* CaMgLaAg (#99), substitutional Li impurity at the Mg site (Li_Mg), substitution level 1/8: HSE06 hybrid DFT mean density of states in a window of roughly ±0.4 eV centred on EF 0.691 states/eV per atom
* Hf₅Zr₃Pt₂Cu₂ (#8): DFT (PBEsol) mean density of states in a window of roughly ±0.4 eV centred on EF 0.668 states/eV per atom, alloy formation enthalpy from the Cmmm parent compounds Hf₄PtCu and Zr₄PtCu 0.733 meV atom⁻¹
* ordered In₀.₅Al₀.₅As (#38): N12 mean density of states in a window of roughly ±0.4 eV centred on EF 0.338 states/eV per atom
* MgSc₄PdCu₂ (#166), substitutional In impurity at the Pd site (In_Pd), substitution level 1/4: r2SCAN meta-GGA mean density of states in a window of roughly ±0.4 eV centred on EF 0.772 states/eV per atom
* NiAs-type TiSe (P63/mmc): mBEEF mean density of states in a window of roughly ±0.4 eV centred on EF 0.663 states/eV per atom
* WAs2 (C2/m), Fe substituting for W, 1 in 12: DFT (PBEsol) mean density of states in a window of roughly ±0.4 eV centred on EF 0.409 states/eV per atom
* ZrW₂MoS₈ (#25): optB88-vdW mean density of states in a window of roughly ±0.4 eV centred on EF 0.283 states/eV per atom
* MgTi2Pd9 (P4/mmm), neutral Ti vacancy, 48-atom cell: r²SCAN+SOC mean density of states in a window of roughly ±0.4 eV centred on EF 0.717 states/eV per atom
* Ca₃PdIn₃Ge₂ (#157), neutral Pd-on-Ge antisite (Pd_Ge), cell size N_atoms = 27: DFT (PBEsol) mean density of states in a window of roughly ±0.4 eV centred on EF 0.363 states/eV per atom
* IrCo₃Ag₃Cu (#115): DFT (PBEsol) mean density of states in a window of roughly ±0.4 eV centred on EF 1.047 states/eV per atom, degree of spin polarisation around EF -62.82 %, largest atomic spin magnetic moment 1.824 Bohr magnetons
* B2 RhAl (Pm-3m), Ru substituting for Al, 3.12% Ru: DFT (PBEsol) mean density of states in a window of roughly ±0.4 eV centred on EF 0.397 states/eV per atom
* La₅CoSn (#123), neutral Sn vacancy (V_Sn), cell size N_atoms = 28: BEEF-vdW mean density of states in a window of roughly ±0.4 eV centred on EF 1.358 states/eV per atom
* Zr₅Ge₃ (#193), substitutional Cr impurity at the Ge site (Cr_Ge), dopant: Cr, 8.33%: r2SCAN meta-GGA mean density of states in a window of roughly ±0.4 eV centred on EF 0.599 states/eV per atom
* Ti₅Te₈ (#12), neutral Te vacancy (V_Te) (site 1 of 3), cell size N_atoms = 26: r2SCAN meta-GGA mean density of states in a window of roughly ±0.4 eV centred on EF 0.853 states/eV per atom
* Zr4FeNiAs2 (Pm): AM05 mean density of states in a window of roughly ±0.4 eV centred on EF 0.797 states/eV per atom
* γ-Nb₄N₃ (#139), substitutional Mg impurity at the Nb site (Mg_Nb) (4-fold site), substitution level 1/20: r²SCAN+SOC mean density of states in a window of roughly ±0.4 eV centred on EF 0.379 states/eV per atom